formula & space group & case & theory & remark & surface energy γ [J m⁻²] \\
\hline
ordered PbSe₀.₅Te₀.₅ & P4/nmm, tetragonal & (101)-oriented surface, 8.4 Å film & HSE12 & doubtful: it includes the strain energy of another functional's geometry & 0.25 \\